We ran transition-state theory on HSE06-D3(BJ)//r2SCAN+rVV10 (no better than guessing on published processes) on the initial uptake of Si3H8 with no inhibitor on Si0.5Ge0.5(100)-(2×1), with one H on each dimer atom versus amorphous SiO2 with 4.1 OH per nm² (precursor at 10 Pa) (remark: r2SCAN+rVV10 missed its lab check on sticking probabilities; first steps on ideal surfaces, not a film's selectivity; one patch of a glass that a learned potential made; the slab has a lower form; this approach missed its lab check on selectivity) and found that its log10[R(H/SiGe)/R(SiO₂)] at T = 400 °C is -2.0, its log10[R(H/SiGe)/R(SiO₂)] at T = 500 °C is -1.6 and its log10[R(H/SiGe)/R(SiO₂)] at T = 600 °C is -1.3.